Computed values

Within r2SCAN meta-GGA, an ordered alloy with Ge substituting for 1 of 16 Si atoms in Si in Fd-3m (charge-neutral Si15Ge cell with F-43m symmetry, under [111] uniaxial tensile stress, remaining stresses zero) (remark: not checked against measurements; earlier instabilities weren't tested) is found to have an ideal tensile strength (first maximum of the true stress) of 20.9 GPa, an ε_eng at peak tensile stress of 17.5 % and a relative change in ideal tensile strength (ITS) compared with the undoped material of -2.3 %.
NiAl in Pm-3m (under [100] uniaxial tensile stress) was studied in RPBE (remark: the same calculation in r2SCAN missed its lab check; in r2SCAN an instability sets in before the peak), where its ideal tensile strength (first maximum of the true stress) equals 36.0 GPa.
the Σ3 (111)[1-10] symmetric tilt grain boundary in fcc Ir (12-site bicrystal supercell, smallest width 2.7 Å, 13 Å between boundaries, stretched along the boundary normal at 0 K with lateral dimensions fixed, 450 eV energy cutoff) was studied in r2SCAN meta-GGA (remark: not checked against measurements; usually a few % past an instability), where its theoretical tensile strength from the maximum of the normal stress–strain curve equals 47.9 GPa.
Rh in Fm-3m (in tension along [210], other stresses relaxed) was studied in r2SCAN meta-GGA (remark: this method missed its lab check), where its ideal tensile strength (first maximum of the true stress) equals 21.7 GPa and its theoretical strength as a fraction of the modulus of elasticity E equals 0.056.
Within GGA-PBEsol, an ordered alloy with Fe substituting for 1 of 8 Ga atoms in GaN in P6_3mc (wurtzite-type, uncharged Ga7FeN8 cell in space group P3m1, [0001] tensile loading with all other stresses relaxed to zero) (remark: not checked against measurements; earlier instabilities weren't tested) is found to have an ideal tensile strength (first maximum of the true stress) of 33.4 GPa, an ε_eng at peak tensile stress of 15 % and a relative change in ideal tensile strength (ITS) compared with the undoped material of -0.4 %.
Within GGA-PBEsol, an ordered alloy with B on 1 of 2 Al sites in AlN in P63mc (wurtzite structure, neutral AlBN2 cell of symmetry P3m1, B fills whole (0001) planes, in tension along [0001], other stresses relaxed) (remark: not checked against measurements; earlier instabilities weren't tested) is found to have an ideal tensile strength (first maximum of the true stress) of 55.5 GPa, an ε_eng at peak tensile stress of 15 % and a relative change in ideal tensile strength (ITS) compared with the undoped material of 35.2 %.
Within r2SCAN meta-GGA, SiO2 in P3_121 (trigonal α-quartz lattice, stretched along [10-11], other strains unconstrained) (remark: this method missed its lab check; the indices depend on the axes' setting, which may be turned 180° about c from the usual one) is found to have an ideal tensile strength (first maximum of the true stress) of 50.4 GPa and a theoretical strength as a fraction of the modulus of elasticity E of 0.715.
Al2O3 in R-3c (corundum-type structure, in tension along [2-1-13], other stresses relaxed) was studied in GGA-PBEsol (remark: the same calculation in r2SCAN missed its lab check), where its ideal tensile strength (first maximum of the true stress) equals 26.1 GPa.
Within r2SCAN meta-GGA, C in Fd-3m (under [110] uniaxial tensile stress) (remark: this method missed its lab check; in r2SCAN an instability sets in before the peak) is found to have an ideal tensile strength (first maximum of the true stress) of 120.6 GPa and a theoretical strength as a fraction of the modulus of elasticity E of 0.101.
LiTaO3 in R3c (LiNbO3-type phase, stretched in the [10-11] direction under uniaxial stress conditions) was studied in GGA-PBEsol (remark: the same calculation in r2SCAN missed its lab check; the functionals may not fail in the same way; in r2SCAN an instability sets in before the peak), where its ideal tensile strength (first maximum of the true stress) equals 12.5 GPa.
GaP in F-43m (under [111] uniaxial tensile stress) was studied in HSE06 on r2SCAN geometries (remark: the same calculation in r2SCAN missed its lab check), where its estimated ideal tensile strength σ_ideal at the r2SCAN peak-stress strain equals 16.4 GPa.
CdTe in F-43m (under [110] uniaxial tensile stress) was studied in GGA-PBEsol (remark: the same calculation in r2SCAN missed its lab check), where its ideal tensile strength (first maximum of the true stress) equals 4.93 GPa.
Within RPBE, TaN in P-6m2 (WC-type structure, under a constant hydrostatic pressure of 4 GPa, in tension along [0001], other stresses relaxed, stress and strain counted from the hydrostatic state) (remark: not checked against measurements; in r2SCAN an instability sets in before the peak) is found to have an ideal tensile strength (first maximum of the true stress) of 110.3 GPa and an ε_eng at peak tensile stress of 32.5 %.
Within RPBE, RuAl in Pm-3m (under [100] uniaxial tensile stress) (remark: the same calculation in r2SCAN missed its lab check) is found to have an ideal tensile strength (first maximum of the true stress) of 21.3 GPa.
Within GGA-PBEsol, MoSi2 in I4/mmm (C11b-type structure, tensile axis [111], uniaxial stress state) (remark: the same calculation in r2SCAN missed its lab check; in r2SCAN an instability sets in before the peak) is found to have an ideal tensile strength (first maximum of the true stress) of 39.3 GPa.
Si3N4 in P6_3/m (β-Si3N4 type, [2-1-13] tension, other stress components relaxed) was studied in HSE06 on r2SCAN geometries (remark: the same calculation in r2SCAN missed its lab check), where its estimated ideal tensile strength σ_ideal at the r2SCAN peak-stress strain equals 48.6 GPa.
Within GGA-PBEsol, TiN in Fm-3m (under [211] uniaxial tensile stress) (remark: the same calculation in r2SCAN missed its lab check) is found to have an ideal tensile strength (first maximum of the true stress) of 43.4 GPa.
Within GGA-PBEsol, Cu in Fm-3m (under [210] uniaxial tensile stress) (remark: the same calculation in r2SCAN missed its lab check) is found to have an ideal tensile strength (first maximum of the true stress) of 6.32 GPa.
WSi2 in I4/mmm (C11b-type, stress-relaxed [100] tensile test, constant hydrostatic P = 8 GPa, stress and strain referenced to the unstretched crystal at P) was studied in RPBE (remark: not checked against measurements; in r2SCAN an instability sets in before the peak), where its ideal tensile strength (first maximum of the true stress) equals 37.4 GPa and its ε_eng at peak tensile stress equals 14.5 %.
Mo in Im-3m (under [100] uniaxial tensile stress) was studied in RPBE (remark: the same calculation in r2SCAN missed its lab check), where its ideal tensile strength (first maximum of the true stress) equals 27.4 GPa.
Within GGA-PBEsol, W in Im-3m (under a constant hydrostatic tension of 2 GPa, in tension along [100], other stresses relaxed, stress and strain counted from the hydrostatic state) (remark: not checked against measurements) is found to have an ideal tensile strength (first maximum of the true stress) of 29.4 GPa and an ε_eng at peak tensile stress of 15 %.
WSe2 in P63/mmc (2H polytype, in tension along [0001], other stresses relaxed) was studied in rev-vdW-DF2 (remark: the same calculation in r2SCAN+rVV10 missed its lab check), where its ideal tensile strength (first maximum of the true stress) equals 1.80 GPa.